Computed values

Compound  Case  Theory  Remark  Result
Si substituting for Ir at the coincidence interface of IrAl(110) with Ta-terminated WC-type TaN(0001)  substituting on the most open Ir site, one solute atom per 1.14 nm², matched at 9:16 surface cells, rotated by 5.9°, TaN strained by -0.4% and -4.2%  r2SCAN  not checked against measurements; an idealized interface, with no sites tried inside the TaN  segregation energy from a substitutional site in bulk IrAl (negative if bound) -1.29 eV
Σ3 (112)[1-10] symmetric tilt CSL boundary in CsCl-type IrAl with Ir substituted by Sn  area per solute atom of 0.88 nm²  r2SCAN  not checked against measurements  segregation energy from a substitutional site in bulk IrAl (negative if bound) (most stable site) -1.61 eV